DFT results

ordered Sn0.1Ge0.5Si0.4 (No. 1)
functional: DFT-HSE06
formation energy per atom: 0.03 eV atom⁻¹

cubic Y2O3 (No. 206)
functional: DFT-r2SCAN
formation energy per atom: -3.88 eV atom⁻¹
measured: formation enthalpy = -3.9494 eV/atom (298 K)

Li5Si2B12 (No. 11)
functional: DFT-r2SCAN
formation energy per atom: -0.21 eV atom⁻¹

CdTe (No. 181)
functional: r2SCAN+rVV10
formation energy per atom: -0.45 eV atom⁻¹
measured: CdTe (zincblende, F-43m): formation enthalpy = -22.1 kcal/mol, or -0.479 eV/atom